First-principles data

formula  symmetry  experiment  theory  remark  formation energy from the elements [eV per atom]
NaPbH  P2₁/m, monoclinic  -  AM05  -  0.01
KO4Cl  I-42m  KO4Cl (Pnma): formation enthalpy -0.74753 eV/atom (298 K)  MS2  -  -0.68
InAlAsP  P4̄m2, tetragonal  -  PET-MAD-S 1.6 (machine-learned potential)  -  -0.50
YZrIn₂  Fm3̄m, cubic  -  r2SCAN meta-GGA  -  -0.38
CsGaPH  P3m1, trigonal  -  DFT (PBEsol)  -  -0.37
BaSc2Mg  Fm-3m  -  vdW-DF3-opt2  -  0.33
Ba₃HfZrSnO₉  P3m1, trigonal  -  r2SCAN meta-GGA  -  -3.26
CoGa₂  P4/mmm, tetragonal  -  HSE06 hybrid DFT  doubtful: it includes the strain energy of another functional's geometry  -0.10
Ca₃PtO₄  I4/mmm, tetragonal  -  DFT-LDA  -  -2.57
Ag₆BiSb  Pmm2, orthorhombic  -  MACE-MPA-0 (machine-learned potential)  -  0.03
ZrNbMo  Imma, orthorhombic  -  vdW-DF-C09  doubtful: it includes the strain energy of another functional's geometry  -0.06
BiInO3  Pnma  -  r2SCAN meta-GGA  -  -1.53
Sr₆SnPbNF  F4̄3m, cubic  -  SevenNet-0+D3(BJ) (machine-learned potential)  -  -1.21
V₂MoFe  Fm3̄m, cubic  -  MACE-MPA-0 (machine-learned potential)  -  -0.12
Ta₄RuCo  I422, tetragonal  -  DFT (PBEsol)  -  -0.18
Rh₅Pd  P4/mmm, tetragonal  -  HSE06 hybrid DFT  doubtful: it includes the strain energy of another functional's geometry  0.04